Computed values

strontium tin iridium oxide (Sr2SnIrO6) (#14)
functional: r²SCAN
bulk modulus B: 173 GPa

sodium calcium protactinium oxide (Na3Ca2PaO6) (#12)
functional: HSE
computed smallest direct band-gap energy E_g,dir: 5.45 eV
computed E_gap with SO coupling: 5.21 eV
computed spin-orbit-corrected direct band-gap energy: 5.21 eV

Mg4Pt2InGa (P-6m2)
functional: r²SCAN
PDOS(E_F) of platinum 5d orbitals per eV per atom of Pt: 0.15
PDOS(E_F) of indium 5s orbitals per eV per atom of In: 0.052
PDOS(E_F) of indium 5p orbitals per eV per atom of In: 0.59
PDOS(E_F) of gallium 4s orbitals per eV per atom of Ga: 0.052
PDOS(E_F) of gallium 4p orbitals per eV per atom of Ga: 0.58

Sc5Rh3 intermetallic (#65)
functional: r²SCAN
ρλ figure of merit along the worst transport axis: 38.4 ×10⁻¹⁶ Ω m²

palladium indium germanide (PdInGe) (#216)
functional: r²SCAN
average QTAIM atomic volume of Pd: 20.1 Å^3
average QTAIM atomic volume of In: 19.2 Å^3
average QTAIM atomic volume of Ge: 20.4 Å^3

Sr2Pd6Bi intermetallic (#12)
functional: r²SCAN
L*: 77
CIELAB a*: 5
CIE 1976 b* coordinate: 4
chroma in the CIE L*a*b* colour space: 6

C9H10ClCuNO3P (#2)
functional: r²SCAN+rVV10
magnitude of the Cl quadrupole coupling constant: 9.34 MHz
highest zero-field quadrupole resonance frequency of the Cl nuclei: 4.79 MHz

Mg2IrGa3 intermetallic (#194)
functional: r²SCAN
volume-specific absorption cross-section σ_abs/V of a small sphere in H₂O (400–700 nm): 12 μm²/μm³
volume-specific absorption cross-section σ_abs/V of a small sphere in H₂O (700–1350 nm): 7.0 μm²/μm³

La5Pd2Al3 intermetallic (#63)
functional: r²SCAN
avg. Bader charge (La): 1.02 e
avg. Bader charge (Pd): -2.01 e
avg. Bader charge (Al): -0.36 e

Li2BaTiSe4 (I-42m)
functional: r²SCAN+rVV10
average QTAIM atomic volume of Li: 4.2 Å^3
average QTAIM atomic volume of Ba: 27.4 Å^3
average QTAIM atomic volume of Ti: 10.8 Å^3
average QTAIM atomic volume of Se: 40.0 Å^3

Sc2Zr3Zn2 intermetallic (#160)
functional: r²SCAN
avg. Bader charge (Sc): 1.39 e
avg. Bader charge (Zr): 0.02 e
avg. Bader charge (Zn): -1.41 e

Sb4Te3 (#166)
functional: r²SCAN+rVV10
Te 5p PDOS per atom integrated over occupied states: 4.2
centroid of the occupied Te 5p PDOS (E_F = 0): -3.27 eV